At the r²SCAN level, the Bi_In defect in bct indium (substituted fraction x = 1/32) shows a substitution energy E_sub of 0.23 eV. According to SevenNet-0 (machine-learned potential), Ag₈Cu (C2/m, no. 12) has a lowest optical-branch frequency at the BZ center (negative for an imaginary mode) of 40.67 1/cm. According to TM, a 2D form of ordered W₀.₇₅Mo₀.₂₅S₂ (Pm, no. 6) (2-layer-thick film) (remark: doubtful) has a CBM depth below vacuum of 4.08 eV. According to OFR2, the (010) surface of Ga4BNP4 (Cm) (5.4 Å film) (remark: doubtful: it includes the strain energy of another functional's geometry) has a surface energy σ of 0.86 J m⁻². According to r2SCAN+D3(BJ), the (100) surface of Y3Pd2 (P4/mbm) (11.5 Å film) has a calculated bandgap energy of 0.00 eV. At the r2SCAN+SOC level, the V_Ti[0] defect (site 2 of 4) in Ti₈ZnSb₂ (P1̄, no. 2) (cell size N_atoms = 33) (remark: doubtful: the average over energy may be far from the value at the Fermi level itself, and can even change the other way) shows a density of electronic states g(E) within roughly 0.4 eV on either side of the Fermi level of 1.048 states/eV per atom. According to GGA-PBEsol, FeNi₅P (P4/mmm, no. 123) has a cell volume per atom of 11.0 Å^3/atom. At the r²SCAN level, the N_Se defect in Zr₅Sb₃Se (P6₃/mcm, no. 193) (substituted fraction x = 1/4) shows a substitution energy E_sub of -0.92 eV. At the r²SCAN level, the V_Se[0] defect (site 2 of 2) in Y₄AsSe₃ (Cmmm, no. 65) (cell size N_atoms = 32) shows a density of electronic states g(E) within roughly 0.4 eV on either side of the Fermi level of 0.435 states/eV per atom. According to GGA-PBEsol, a (110)-oriented surface of Sc₄Rh₃Cu (P4/mmm, no. 123) (6.7 Å thick film) has a surface energy σ of 1.67 J m⁻². According to GGA-PBEsol, the V_Ga[0] defect in Sc₃GaO₆ (Cmc2₁, no. 36) (pure-element reservoirs, 40-atom supercell) has a formation energy E_f of 8.46 eV. According to GGA-PBEsol, a (111)-oriented surface of In₃Sn (Pm3̄m, no. 221) (8.1 Å thick film) has a surface energy σ of 0.40 J m⁻². At the vdW-DF-cx level, La₄Al₂O (I4/mmm, no. 139) shows a density of electronic states g(E) within roughly 0.4 eV on either side of the Fermi level of 0.997 states/eV per atom. According to r2SCAN+rVV10, PbGe₂Br₆ (C2/m, no. 12) (remark: doubtful) has a hole effective mass m_h* harmonically averaged over directions of 1.073 m_0. At the HSE level, La₂AsSe (C2/c, no. 15) (remark: doubtful: it includes the strain energy of another functional's geometry) shows a ΔH_f of -2.07 eV atom⁻¹. According to r²SCAN, NaAlPo2 (I4/mcm) has a cell volume per atom of 31.7 Å^3/atom.